Calculated properties

InGaZnO$_{4}$ (amorphous), O atom (bonded to 2 Ga and 1 Zn; 3.14 Å from the defect) at an O vacancy (charge 0; the missing O was bonded to 1 Ga and 3 Zn; nearest metals Zn at 1.7 Å, Zn at 1.8 Å, Ga at 1.8 Å, Zn at 2.6 Å and In at 3.4 Å) by DFT (r2SCAN) (remark: not checked against measurements; a learned potential made the glass; with the core hole its sign may differ) => initial-state O 1s core-level binding energy shift relative to the O average in the defect-free film -0.53 eV, ΔE$_{B}$(O 1s, initial state) with respect to the same site in the defect-free cell 0.01 eV
gaseous Ge(SiCl3)Cl3, name: trichloro(trichlorosilyl)germane by ωB97M-V//ωB97X-D3(BJ) => ionisation energy (vertical) 10.70 eV
the gas-phase dissociation AlMeBr2 → AlMeBr + Br by r²SCAN-D4//ωB97X-D3(BJ) (remark: not checked against measurements) => BDE at 0 K 4.32 eV
O interstitial at the asymmetric Σ33 ($\bar{2}$ $\bar{1}$3 5)/($\bar{3}$ $\bar{3}$ 2) grain boundary in bcc Mo (misorientation angle 33.6°), site at rank 2 of 90 in descending stability according to a machine-learned interatomic potential, solute atoms per area 0.72 nm⁻² by DFT (r2SCAN) => shortest O-Mo contact 2.05 Å, Bader charge on the oxygen solute -1.25 e, oxygen solute atomic volume from Voronoi tessellation 11.5 Å³
Pca2_1 HfO$_{2}$ (011) slab in vacuum (8 cation layers), polar axis: c, adsorbed H$_{2}$O: 2 per face, cell area: 37 Å² by r²SCAN+rVV10 (remark: not checked against measurements; includes the effect of the field from its faces' net charge) => surface excess energy per unit area relative to the parent crystal and gaseous H$_{2}$O at 0 K, averaged over both sides 0.559 J/m^2, energy measured from the monoclinic (P21/c) bulk and a reservoir of free H$_{2}$O at 0 K 206.8 meV per cation
gaseous Ru(C2Me2)(CO)4, name: (2-butyne)tetracarbonylruthenium by binary-encounter-Bethe (BEB) theory on Hartree-Fock orbitals with an ωB97M-V threshold (remark: not checked against measurements; Hartree-Fock's electronic state may differ from DFT's) => rate coefficient for ionization by electron impact (Maxwell–Boltzmann distribution, k_BT_e = 2 eV) 7.5e-16 m³/s, rate coefficient for ionization by electron impact (Maxwell–Boltzmann distribution, k_BT_e = 3 eV) 4.9e-15 m³/s, rate coefficient for ionization by electron impact (Maxwell–Boltzmann distribution, k_BT_e = 5 eV) 2.9e-14 m³/s, rate coefficient for ionization by electron impact (Maxwell–Boltzmann distribution, k_BT_e = 10 eV) 1.5e-13 m³/s
monoclinic (P21/c) HfO2 with Sc on 6.25% of the cation sites and Nb on 6.25% of the cation sites, stress-free, one quasi-random Hf28Sc2Nb2O64 cell by r²SCAN+rVV10 (remark: not checked against measurements) => tr(ε$_{∞}$)/3 4.70
aqueous cleavage of the Ge-Ge bond of Ge(GeH3)(OH)2-GeH3 (a cluster model of germanium) by two HF, microsolvated by 3 additional H2O, c(preassociated etchant) = 1 mol/L, associative path by PBE0-D3(BJ)/SMD//B3LYP-D4 (remark: this method missed its lab check; a lower path may exist; ωB97M-V's barriers for Ge and SiGe are far above those from measured etch rates) => free energy of activation ΔG$_{act}$ (25 °C, max. rise from reactants or any prior minimum) 145.1 kJ mol⁻¹, base-10 logarithm of the per-bond Eyring rate in s⁻¹ at 25 °C and a pre-associated etchant concentration of 1 mol L⁻¹ -12.6
decomposition of adsorbed SiI$_{3}$N(C(CH$_{3}$)(NCH$_{3}$))(CH$_{3}$) to adsorbed SiI$_{2}$N(C(CH$_{3}$)(NCH$_{3}$))(CH$_{3}$) and an adsorbed iodine atom on the silicon-terminated (011) surface of IrSi (indexed with b < a < c) by optB88-vdW//rev-vdW-DF2 (remark: not checked against measurements; a lower, chelated state may have been missed) => ΔE of reaction with adsorbates at infinite separation -2.27 eV
SiHCl$_{3}$ on the 0.25 ML hcp-O (2×2) precovered Ru(0001) surface, coverage 0.99 per nm², reacted: split into SiCl2 (on O and Ru), H (on Ru) and Cl (on Ru), 1 Si-H and 1 Si-Cl bonds opened by r²SCAN+rVV10 (remark: not checked against measurements) => energy change on reactive adsorption of the gas-phase molecule (negative if exothermic) -2.98 eV
amorphous In-Ga-Zn oxide (In:Ga:Zn = 1:2:1), O atom (bonded to 1 In, 1 Ga and 2 Zn; 3.14 Å from the defect) at interstitial H (charge -1; as H on metal; nearest metals Zn at 1.7 Å, Ga at 1.9 Å, Zn at 2.6 Å, Ga at 2.9 Å and In at 3.0 Å) by HSE06 on r²SCAN geometries (remark: such values missed their lab check; a learned potential made the glass; usually not the lowest form at this charge; includes a lasting rearrangement of the glass) => C_Q(¹⁷O) 2.16 MHz
amorphous In-Ga-Zn oxide (In:Ga:Zn = 1:3:2), O atom (bonded to 3 Ga; 2.88 Å from the defect) at interstitial H (charge -1; as H on metal; nearest metals Zn at 1.7 Å, Zn at 1.7 Å, Ga at 2.8 Å, Ga at 3.0 Å and Ga at 3.4 Å) by HSE06 on r²SCAN geometries (remark: such values missed their lab check; a learned potential made the glass; usually not the lowest form at this charge) => C_Q(¹⁷O) 6.44 MHz
P42/nmc tetragonal HfO$_{2}$ containing 37.5% tin on the metal sites, zero stress, one Hf$_{20}$Sn$_{12}$O$_{64}$ special quasirandom structure (SQS) by r²SCAN+rVV10 (remark: the tetragonal cell is distorted, and is tetragonal only on average) => average Bader charge of Sn 2.59 e, average Bader charge of Hf 2.74 e, average Bader charge of O -1.34 e
aqueous cleavage of the Si-O bond of Si(OH)3-OH by H2O2 (keeping its O-O bond), 3 additional explicit water molecules, 1 M etchant, associative mechanism by PBE0-D3(BJ)/SMD//B3LYP-D4 (remark: this method missed its lab check; the change with temperature is unreliable) => log10 of the per-bond transition state theory rate in s⁻¹ at 80 °C in 1 M etchant 0.5
interstitial O$_{2}$ in an amorphous In–Ga–Zn oxide with atomic ratio In:Ga:Zn = 2:3:1, at the edge of a void, where it stays an S = 1 O$_{2}$ molecule at net charge 0, one O with no metal neighbor and the other attached to Zn at 2.21 Å by DD-PBE0 (remark: a learned potential made the glass; not checked against measurements, and a related check on crystals missed; one site in one model) => (0/-2) transition level below the conduction band 1.31 eV, (0/-1) acceptor level below the conduction band 1.68 eV, (-1/-2) double acceptor level below the conduction band 0.94 eV
Hf$_{2}$Si (dihafnium silicide) (I4/mcm) by PBEsol + defect scattering theory (remark: not checked against measurements; this defect holds the excess only above a site fraction of about 1e-06 at 400 °C) => residual resistivity per at.% excess Hf in the dilute limit, with Hf_Si antisite defects 80.7 μΩ cm
polar o-Hf$_{0.5}$Zr$_{0.5}$O$_{2}$ with 6.25% of the cations replaced by Ga and 1.56% of the O sites left vacant as compensation, σ = 0, one Hf$_{15}$Zr$_{15}$Ga$_{2}$O$_{63}$ SQS supercell, coherent polarization reversal with polar/spacer layer exchange by DFT (LDA) (remark: not checked against measurements) => energy barrier for polarization reversal 43.1 meV per formula unit, total energy change on polarization reversal with the dopant configuration frozen 24.2 meV per formula unit, c-axis spontaneous polarization, half the polarization change on switching 48.2 μC cm⁻²
gaseous Sn(OEt), name: ethoxotin by ωB97X-D3(BJ) => Sn-O internuclear distance 1.970 Å
otherwise hydrogen-covered (110) surface of silicon, reaction SiH2CH3* + H* → SiH2* + CH4(g) (elimination from an adsorbed fragment; the group's CH3 leaves with the other site's H) at two bonded surface atoms (Si-SiH2CH3 and Si-H), calculated in a cell of 1.25 square nanometers by r²SCAN+rVV10 (remark: not checked against measurements; other bonds change too; the path's product lies well above the lowest) => reaction energy to the separated products 2.34 eV, ΔE for desorption of the volatile product 0.14 eV
solid Ba(C9H23N3)(C2H12B2N)2 (C9H23N3 has SMILES CN(C)CCN(C)CCN(C)C, C2H12B2N has SMILES [BH3-][N+]([BH3-])(C)C), molecular solid, P21/c, 4 f.u. per primitive cell by rev-vdW-DF2 => density ρ 1.211 g/cc, unit-cell length along the unique axis 18.646 Å
monoclinic zirconia, nitrogen-for-oxygen substitution (NO), orientation average for 1×10²⁰ defects per cm³ of charge -1 on 3-coordinated O sites, excluding phonon scattering by free carriers by PBEsol (partly with r²SCAN force constants) + T-matrix and Boltzmann transport (remark: the same calculation in r2SCAN missed its lab check on dopants that give free carriers; the defect's scattering is probably a little low; the host's anharmonic force constants fit less well than usual) => lattice thermal conductivity suppression (1 − κ$_{L}$/κ$_{L}$,0) at room temperature 2.1 %, defect-induced thermal resistivity at room temperature 2.0 m K/kW
amorphous indium-zinc oxide (1:5 In:Zn), Zn atom (bonded to 4 O at 1.92 to 2.02 Å), undefected host, quenched structure no. 1 by LAK on r²SCAN geometries (remark: such values missed their lab check; a learned potential made the glass) => ⁶⁷Zn quadrupole coupling C_Q (eQV_zz/h) -17.6 MHz
multilayer WSe$_{2}$ with 4 layers arranged as AbA–BcB–CaC–AcA, anion positions in capital letters, lowest atomic plane first by optB86b-vdW (remark: not checked against measurements) => E$_{v}$ vs. top-surface vacuum level -5.092 eV, E$_{C}$ − E$_{vac}$,top -3.982 eV
hydrogen-terminated diamond (111) surface with one H on each surface C, band of the bend of CH bonded to three C (mixed with the motion of the slab's own bonds; 10 modes per cell) at the reacting site before the step C-H* + MoO2Cl2 → C-MoO2Cl* + HCl, cell covering 0.9 square nanometres by DFT-PBEsol (remark: not checked against measurements; rough, from few k-points) => total in-plane IR intensity per cell (both components added) 3.0 km/mol
amorphous indium-zinc oxide (1:1 In:Zn), Zn atom (bonded to 4 O; 3.02 Å from the defect) at interstitial H (charge -1; as a hydroxyl; nearest metals Zn at 2.5 Å, Zn at 2.6 Å, Zn at 2.7 Å, In at 2.8 Å and Zn at 3.0 Å) by DFT (r2SCAN) (remark: such values missed their lab check; a learned potential made the glass; it may ionize in a larger cell; metals trap two of the electrons, and in HSE06 such forms are almost never as stable as charge +1; includes a lasting rearrangement of the glass) => ⁶⁷Zn quadrupole coupling C_Q (eQV_zz/h) 33.0 MHz, quadrupolar asymmetry 0.65
gaseous ScCl2(OMe), name: dichloro(methoxo)scandium by ωB97M-V//ωB97X-D3(BJ) => E(cation//cation) − E(cation//neutral) -0.68 eV, anion energy change on optimisation from the neutral molecule's geometry -0.25 eV
a-In–Ga–Zn–O with cation ratio In:Ga:Zn = 3:1:2, O atom (bonded to 2 In and 2 Zn; 3.04 Å from the defect) at an O vacancy holding two H (charge +2; as one H on metal and a hydroxyl; the missing O was bonded to 1 In, 1 Ga and 2 Zn; nearest metals Zn at 1.7 Å, Ga at 2.0 Å, Zn at 2.1 Å, In at 3.0 Å and Ga at 3.4 Å) by LAK on r²SCAN geometries (remark: such values missed their lab check; a learned potential made the glass; includes a lasting rearrangement of the glass) => C_Q(¹⁷O) -1.21 MHz
gaseous ZrCl2(NMe2), name: dichloro(dimethylamido)zirconium by ωB97X-D3(BJ) => Zr Hirshfeld charge 0.56 e, per-atom Cl Hirshfeld charge -0.24 e, Hirshfeld charge of the dimethylamido group -0.08 e, unpaired spin population on zirconium from Hirshfeld analysis 0.95, Hirshfeld spin on each Cl 0.02, Hirshfeld α − β electron population of the N(CH₃)₂ fragment 0.01
GaAs (F-43m), ordered alloy with Al on 1 of 4 Ga sites, neutral Ga3AlAs4 cell of symmetry P-43m, in tension along [111], other stresses relaxed by RPBE (remark: not checked against measurements; earlier instabilities weren't tested) => theoretical tensile strength, taken at the first true-stress peak 9.94 GPa, engineering strain corresponding to the ideal tensile strength 14.2 %, change in ideal tensile strength relative to the pure host 3.9 %
a-Si$_{3}$N$_{4}$ slab terminated by NH$_{2}$ (4.3 nm⁻²) and NH (4.3 nm⁻²), (cyclopentadienyl)tris(dimethylamido)hafnium adsorbed on a full inhibitor layer of 2,2,6,6-tetramethyl-3,5-heptanedione (enol) (bound by Hthd + NH2* → C11H19O2* + NH3; 1.7 per nm²), cell footprint 1.16 nm² by optB88-vdW//r²SCAN+rVV10 (remark: not checked against measurements; one patch of a glass that a learned potential made; the slab has a lower form) => adsorption energy of the intact molecule, negative when bound -1.02 eV
aqueous-phase oxidation of the silicon–germanium bond in SiH$_{2}$(GeH$_{3}$)-GeH$_{3}$ (a model cluster for SiGe) using H$_{2}$O$_{2}$ as the oxidant along with NH$_{3}$, +3 explicit H2O, [preassociated etchant] = 1 M, stepwise oxidation by B3LYP-D4/C-PCM (remark: this method missed its lab check; ωB97M-V's barriers for Ge and SiGe are far above those from measured etch rates) => free-energy increase ΔG at 25 °C between the two states identified by ωB97M-V as setting the barrier 88.3 kJ mol⁻¹
gaseous InCl3(NH3), name: amminetrichloroindium by binary-encounter-Bethe (BEB) theory on Hartree-Fock orbitals with an ωB97M-V threshold (remark: not checked against measurements) => rate coefficient for ionization by electron impact (Maxwell–Boltzmann distribution, k_BT_e = 2 eV) 3.1e-16 m³/s, rate coefficient for ionization by electron impact (Maxwell–Boltzmann distribution, k_BT_e = 3 eV) 3e-15 m³/s, rate coefficient for ionization by electron impact (Maxwell–Boltzmann distribution, k_BT_e = 5 eV) 2.1e-14 m³/s, rate coefficient for ionization by electron impact (Maxwell–Boltzmann distribution, k_BT_e = 10 eV) 1.1e-13 m³/s